DFT results

ScHfTe4 (space group P2/m)
functional: r2SCAN+rVV10
interband ε2 at 3 eV: 5.3
interband ε2 at 5 eV: 7.7

Rb2HgGeO4 (space group I-4)
functional: r2SCAN shifted to the HSE06 gap
n⊥c (λ = 589 nm): 1.93
nc(589 nm): 1.86

LaYInAl (space group P4mm)
functional: r²SCAN
number of electrons in occupied 5d states per La atom: 2.3
occupied La 5d band centre relative to EF: -1.84 eV
number of electrons in occupied 4f states per La atom: 0.1
occupied La 4f band centre relative to EF: -1.05 eV
number of electrons in occupied 4d states per Y atom: 2.1
occupied Y 4d band centre relative to EF: -2.07 eV

Zr8Ga4CN3 (space group P-3m1)
functional: r²SCAN
ρ × λ (worst axis): 32.1 ×10⁻¹⁶ Ω m²

La3Pt2Ge3 (space group Cmcm)
functional: r²SCAN
average La Bader charge: 1.58 e
average Pt Bader charge: -1.33 e
average Ge Bader charge: -0.69 e

CeAg3Cl8 (space group R-3m)
functional: r2SCAN+rVV10
net magnetic moment μ: 0.08 μB/atom

BaAl2Se4 (space group I422)
functional: r2SCAN+rVV10
energy above the convex hull: 9 meV per atom
E_coh per atom: 4.44 eV/atom
density: 4.22 g/cc
experimental value: BaAl2Se4 (P4/nnc): density 4.18 g/cm³ (directly measured density)

Sr2Ni4InSb3 (space group P-4m2)
functional: r²SCAN
main component Vzz of the EFG tensor at Sr: 1.67 ×10²¹ V/m²
strontium electric field gradient (EFG) asymmetry parameter: 0.96
magnitude of the Sr quadrupole coupling constant: 12.3 MHz
highest NQR transition frequency for Sr: 1.89 MHz
main component Vzz of the EFG tensor at In: -9.54 ×10²¹ V/m²
indium electric field gradient (EFG) asymmetry parameter: 0.00

C12H11Cl2HgNO3 (space group P-1)
functional: r2SCAN+rVV10
mean atoms-in-molecules (AIM) basin volume for N: 13.4 Å3
mean atoms-in-molecules (AIM) basin volume for H: 6.0 Å3
mean atoms-in-molecules (AIM) basin volume for Hg: 22.5 Å3
mean atoms-in-molecules (AIM) basin volume for C: 9.2 Å3
mean atoms-in-molecules (AIM) basin volume for O: 14.5 Å3
mean atoms-in-molecules (AIM) basin volume for Cl: 31.5 Å3

CrNiRh2 (space group P4/mmm)
functional: r²SCAN
ħω_p (intraband, unscreened): 6.11 eV
minimum Drude plasma frequency over polarization directions: 5.78 eV
lowest plasmon frequency: 9.24 eV
plasmonic figure of merit −ε′/ε″ at 633 nm: 0.06
solar absorptivity of the opaque material: 30 %
luminous transmittance of a 10 nm thick film: 9 %

K2NaBrF2 (space group P4/mmm)
functional: r²SCAN
main component Vzz of the EFG tensor at F: 0.72 ×10²¹ V/m²
fluorine electric field gradient (EFG) asymmetry parameter: 0.54

Pd2ZrGe (space group Cmcm)
functional: r²SCAN
C_abs/V of a small sphere in water (400–700 nm): 14 μm²/μm³
C_abs/V of a small sphere in water (700–1350 nm): 4.7 μm²/μm³

SmPtF7 (space group P2_1/c)
functional: r²SCAN
number of electrons in occupied 5d states per Sm atom: 0.9
centroid of the occupied Sm 5d PDOS (E_VBM = 0): -3.88 eV
number of electrons in occupied 5d states per Pt atom: 7.3
centroid of the occupied Pt 5d PDOS (E_VBM = 0): -3.18 eV
number of electrons in occupied 2p states per F atom: 5.5
centroid of the occupied F 2p PDOS (E_VBM = 0): -3.29 eV

C9H13Cl2N3O4PtS (space group P-1)
functional: r²SCAN
Eg (r2SCAN, no SOC): 1.66 eV

K2MoO4 (space group C2/m)
functional: r²SCAN
number of electrons in occupied 3p states per K atom: 6.0
centroid of the occupied K 3p PDOS (E_VBM = 0): -10.99 eV
number of electrons in occupied 4d states per Mo atom: 3.5
centroid of the occupied Mo 4d PDOS (E_VBM = 0): -3.14 eV
number of electrons in occupied 2p states per O atom: 4.9
centroid of the occupied O 2p PDOS (E_VBM = 0): -1.43 eV

Hf3Pd3Sb4 (space group I-43d)
functional: r²SCAN
minimum Pd–Sb interatomic distance: 2.65 Å
minimum Hf–Pd interatomic distance: 2.87 Å

Ca3PdIn3Ge2 (space group P-62m)
functional: r²SCAN
shear modulus G: 42.0 GPa
modulus of elasticity in tension: 103 GPa
Poisson ratio (ν): 0.22
density: 5.75 g/cc
inverse volume compressibility: 62.0 GPa
universal anisotropy index (5G_V/GR + KV/KR − 6): 0.25

ReCl3 (space group R-3m)
functional: HSE
calculated VBM–CBM gap: 1.52 eV

Ba2Rh4Sb3As (space group P-4m2)
functional: r²SCAN
magnetic polarization J: 0.037 T
spin polarization of the density of states at the Fermi level: 6 %

RhPd2Pt5 (space group Fmmm)
functional: r²SCAN
Curie point: 439 K
magnetic ordering temperature in the mean-field approximation: 586 K
TCW: 515 K
magnon band width: 892 meV

Nb10Ge6B (space group P-31m)
functional: r²SCAN
atomic volume: 16.1 Å3/atom

Y2SbSe (space group Pmmn)
functional: r2SCAN+rVV10
partial DOS of Y 4d states at EF per eV and Y atom: 0.54
partial DOS of Sb 5s states at EF per eV and Sb atom: 0.004
partial DOS of Sb 5p states at EF per eV and Sb atom: 0.095
partial DOS of Se 4p states at EF per eV and Se atom: 0.054

FeNi9Ge2 (space group P4/mmm)
functional: r2SCAN with spin–orbit coupling
spin-only magnetisation: 0.56 T

Rb3ZnMn2F9 (space group P-3m1)
functional: r2SCAN+U
net magnetic moment μ: 0.00 μB/atom